ordered In0.5Ga0.5As in Aem2, -1.5% uniaxial strain along [001] by DFT-r2SCAN → longest Ga bond length in the first coordination shell 2.493 Å, mean lateral strain ε_lat 0.500 %
Al2Ga3InN6 in Cm, +1.5% biaxial strain in the (010) plane by DFT-PBEsol → longest Ga bond length in the first coordination shell 2.007 Å, ε_zz (z normal to the (010) plane) -0.934 %
Ga2In4P3Sb3 in Cm, -0.8% biaxial strain in the (001) plane by DFT-PBEsol → longest Ga bond length in the first coordination shell 2.670 Å, ε_zz (z normal to the (001) plane) 0.700 %
ordered GaP0.4As0.6 in Imm2 by DFT-PBEsol → longest Ga bond length in the first coordination shell 2.449 Å